First-principles data

We ran r2SCAN+rVV10 on Dy2Te5O13 (P-1) (remark: 4f moments left out) and found that its net spin moment is 0.00 μ_B/atom.
We ran r2SCAN on orthorhombic LaMgNi2 (Pmma, orthorhombic) and found that its net spin moment is 0.00 μ_B/atom.
When hexagonal PrCd3P3 (P6_3/mmc, hexagonal) is calculated with r2SCAN (remark: 4f moments left out), the net spin moment is 0.00 μ_B/atom.
We ran HSE06 on ilmenite-type zinc tin trioxide and found that its net spin moment is 0.00 μ_B/atom.
We ran r2SCAN on orthorhombic YFeB2 (Pnma, orthorhombic) and found that its net spin moment is 0.00 μ_B/atom.
We ran r2SCAN on cubic Mn5Ni8Ge3 (Pm-3m, cubic) (remark: the magnetic order is undecided) and found that its net spin moment is 1.45 μ_B/atom.
We ran r2SCAN+rVV10 on Cs2GeTe4 (Pnma) and found that its net spin moment is 0.00 μ_B/atom.
We ran r2SCAN+rVV10 on monoclinic K8Pb3CdCl16 (C2/m, monoclinic) and found that its net spin moment is 0.00 μ_B/atom.
When zincblende cadmium(II) selenide (F-43m, cubic) is calculated with PBEsol, the net spin moment is 0.00 μ_B/atom.
We ran HSE06+D3 on orthorhombic Cd4Se3S (Pmn2_1, orthorhombic) and found that its net spin moment is 0.00 μ_B/atom.
When orthorhombic Ba4InO (Cmcm, orthorhombic) is calculated with rev-vdW-DF2 (remark: the magnetic order is undecided), the net spin moment is 0.17 μ_B/atom.
When tetragonal Sr2RhTaO6 (I4/m, tetragonal) is calculated with r2SCANh, the net spin moment is 0.00 μ_B/atom.
We ran r2SCAN+rVV10 on orthorhombic YWN2 (Pnma, orthorhombic) and found that its net spin moment is 0.00 μ_B/atom.
When cubic barium metastannate is calculated with HSE06, the net spin moment is 0.00 μ_B/atom.
When tetragonal NiGaCrO4 (P4_122, tetragonal) is calculated with r2SCAN+U, the net spin moment is 0.00 μ_B/atom.
We ran r2SCAN+rVV10 on orthorhombic LaLuSe3 (Cmcm, orthorhombic) and found that its net spin moment is 0.00 μ_B/atom.
We ran LDA on TiGa2 (I41/amd) and found that its net spin moment is 0.00 μ_B/atom.
When tetragonal Hf5CrSb2 (I4/mcm, tetragonal) is calculated with r2SCAN, the net spin moment is 0.00 μ_B/atom.
When tetragonal ScIn23Al8P32 (P-42m, tetragonal) is calculated with r2SCANh, the net spin moment is 0.00 μ_B/atom.
When monoclinic Mn2Zn5 (C2/c, monoclinic) is calculated with r2SCAN, the net spin moment is 0.00 μ_B/atom.
We ran r2SCAN on trigonal Li2BrCl (P3m1, trigonal) and found that its net spin moment is 0.00 μ_B/atom.
We ran HSE06 on cubic strontium samarium oxide (SrSm2O4) (Fd-3m, cubic) (remark: 4f moments left out) and found that its net spin moment is 0.00 μ_B/atom.
We ran r2SCAN on orthorhombic Sc3InS (Pnma, orthorhombic) (remark: the magnetic order is undecided) and found that its net spin moment is 0.00 μ_B/atom.
When tetragonal Ca7Sb3O2 (I4/mmm, tetragonal) is calculated with r2SCAN+rVV10, the net spin moment is 0.00 μ_B/atom.
When cubic CaCeReH6 (F-43m, cubic) is calculated with r2SCAN (remark: the magnetic order is undecided), the net spin moment is 0.11 μ_B/atom.
When rhombohedral Sr7CaMn4Fe4O24 (R3m, rhombohedral) is calculated with r2SCAN+U, the net spin moment is 0.56 μ_B/atom.
We ran r2SCAN on rhombohedral YAgO2 (R-3m, rhombohedral) and found that its net spin moment is 0.00 μ_B/atom.
We ran r2SCAN+rVV10 on hexagonal Ba3BiN (P6_3/mmc, hexagonal) and found that its net spin moment is 0.00 μ_B/atom.
We ran r2SCAN on orthorhombic Sr3PtZn2 (Pnma, orthorhombic) and found that its net spin moment is 0.00 μ_B/atom.
When rhombohedral Sb2TeSe2 (R3m, rhombohedral) is calculated with optB86b-vdW, the net spin moment is 0.00 μ_B/atom.
When rhombohedral Ba6Mo3O12(SO6) (R3, rhombohedral) is calculated with HSE06, the net spin moment is 0.00 μ_B/atom.
We ran r2SCAN+U on rhombohedral Mo31O45(SeO3) (R3, rhombohedral) (remark: the magnetic order is undecided) and found that its net spin moment is 0.05 μ_B/atom.